* silicon-I, nitrogen at an interstitial site next to a substitutional germanium atom (N_i–Ge_Si), charge +1, Cs symmetry, local vibrational mode: the 2nd highest of 2: RPBE at r2SCAN's lattice ω_harm (64-site cell, 1 k-point) 814 cm^-1